First-principles data

## cubic ruthenium monosilicide [Pm-3m, #221], under uniaxial strain perpendicular to (111), in-plane lattice parameters fixed
r2SCAN results
remark: past the first instability in r2SCAN
elastic strain energy per atom under a tensile strain of 9%: 92.3 meV per atom
elastic strain energy per atom under a tensile strain of 12%: 151.3 meV per atom
elastic strain energy per atom under a tensile strain of 15%: 218.0 meV per atom
elastic strain energy per atom under a tensile strain of 18%: 289.7 meV per atom
elastic strain energy per atom under a tensile strain of 21%: 364.4 meV per atom
elastic strain energy per atom under a tensile strain of 24%: 440.7 meV per atom

## hexagonal molybdenum disilicide [P6222, #180], C40 crystal, stretched in the [10-10] direction, cell otherwise free to relax
r2SCAN results
remark: treated as a metal, though r2SCAN gives it a small gap
elastic strain energy per atom under a tensile strain of 1%: 1.6 meV per atom
elastic strain energy per atom under a tensile strain of 2.5%: 9.6 meV per atom
elastic strain energy per atom under a tensile strain of 5%: 35.0 meV per atom
elastic strain energy per atom under a tensile strain of 7.5%: 71.9 meV per atom
elastic strain energy per atom under a tensile strain of 10%: 116.7 meV per atom
elastic strain energy per atom under a tensile strain of 12.5%: 166.2 meV per atom

## cubic zinc telluride [F-43m, #216], stretched along [111], otherwise unconstrained
r2SCAN results
elastic strain energy per atom under a tensile strain of 13.5%: 111.4 meV per atom
elastic strain energy per atom under a tensile strain of 15%: 131.3 meV per atom
elastic strain energy per atom under a tensile strain of 17.5%: 161.3 meV per atom

## hexagonal ruthenium [P63/mmc, #194], under equibiaxial tensile strain in the (11-20) plane, relaxed along the normal
r2SCAN results
remark: past the first instability in r2SCAN
strain energy at 8% biaxial strain: 310.9 meV per atom
strain energy at 10% biaxial strain: 457.9 meV per atom
strain energy at 12% biaxial strain: 619.2 meV per atom
strain energy at 14% biaxial strain: 788.2 meV per atom
strain energy at 15% biaxial strain: 873.3 meV per atom
strain energy at 16% biaxial strain: 952.6 meV per atom

## GaSb [F-43m], in tension along [111], other stresses relaxed
r2SCAN results
elastic strain energy per atom under a tensile strain of 1%: 0.9 meV per atom
elastic strain energy per atom under a tensile strain of 2.5%: 5.6 meV per atom
elastic strain energy per atom under a tensile strain of 5%: 21.6 meV per atom
elastic strain energy per atom under a tensile strain of 7.5%: 47.0 meV per atom
elastic strain energy per atom under a tensile strain of 10%: 79.9 meV per atom
elastic strain energy per atom under a tensile strain of 12.5%: 118.5 meV per atom

## tetragonal zirconium trialuminide [I4/mmm, #139], D0₂₃, shear on the (010) plane in the [100] direction, remaining stress components relaxed to zero
r2SCAN results
stored elastic energy under 21% shear deformation: 224.7 meV per atom
stored elastic energy under 24.5% shear deformation: 290.0 meV per atom
stored elastic energy under 28% shear deformation: 355.8 meV per atom
stored elastic energy under 29.8% shear deformation: 387.9 meV per atom
stored elastic energy under 31.5% shear deformation: 416.1 meV per atom

## orthorhombic disilicon dinitride oxide [Cmc21, #36], sinoite structure (lattice parameters c < b < a), tension along [100] under uniaxial stress
r2SCAN results
remark: past the first instability in r2SCAN
elastic strain energy per atom under a tensile strain of 30%: 831.3 meV per atom
elastic strain energy per atom under a tensile strain of 31.7%: 910.9 meV per atom
elastic strain energy per atom under a tensile strain of 32.5%: 946.7 meV per atom
elastic strain energy per atom under a tensile strain of 33.1%: 975.4 meV per atom

## RhAl [Pm-3m], in tension along [110], other stresses relaxed
r2SCAN results
remark: past the first instability in r2SCAN
elastic strain energy per atom under a tensile strain of 10%: 104.3 meV per atom
elastic strain energy per atom under a tensile strain of 12.5%: 154.5 meV per atom
elastic strain energy per atom under a tensile strain of 15%: 210.8 meV per atom
elastic strain energy per atom under a tensile strain of 17.5%: 271.3 meV per atom
elastic strain energy per atom under a tensile strain of 20%: 334.7 meV per atom
elastic strain energy per atom under a tensile strain of 22.5%: 399.7 meV per atom

## cubic cadmium telluride [F-43m, #216], under uniaxial strain perpendicular to (100), in-plane lattice parameters fixed
r2SCAN results
elastic strain energy per atom under a tensile strain of 18%: 158.3 meV per atom
elastic strain energy per atom under a tensile strain of 21%: 209.7 meV per atom
elastic strain energy per atom under a tensile strain of 24%: 266.5 meV per atom

## germanium [Fd-3m, #227], ordered substitutional alloy with Sn occupying 1/16 of the Ge sites, charge-neutral Ge15Sn cell with R3m symmetry, under [111] uniaxial tensile stress, remaining stresses zero
r2SCAN results
elastic strain energy per atom under a tensile strain of 1%: 1.0 meV per atom
elastic strain energy per atom under a tensile strain of 2.5%: 6.4 meV per atom
elastic strain energy per atom under a tensile strain of 5%: 24.5 meV per atom
elastic strain energy per atom under a tensile strain of 7.5%: 52.4 meV per atom
elastic strain energy per atom under a tensile strain of 10%: 88.3 meV per atom
elastic strain energy per atom under a tensile strain of 12.5%: 130.8 meV per atom

## rhombohedral germanium telluride [R3m, #160], polar rhombohedral structure, in uniaxial strain normal to (11-20), lateral lattice held
r2SCAN results
remark: past the first instability in r2SCAN
elastic strain energy per atom under a tensile strain of 6%: 25.6 meV per atom
elastic strain energy per atom under a tensile strain of 9%: 53.3 meV per atom
elastic strain energy per atom under a tensile strain of 12%: 88.3 meV per atom
elastic strain energy per atom under a tensile strain of 15%: 128.6 meV per atom
elastic strain energy per atom under a tensile strain of 18%: 172.5 meV per atom
elastic strain energy per atom under a tensile strain of 21%: 218.8 meV per atom

## cubic trinickel silicide [Pm-3m, #221], L1_2 structure, uniaxial tension along [111], all other stress components relaxed
r2SCAN results
remark: past the first instability in r2SCAN
elastic strain energy per atom under a tensile strain of 25%: 393.7 meV per atom
elastic strain energy per atom under a tensile strain of 27.5%: 444.3 meV per atom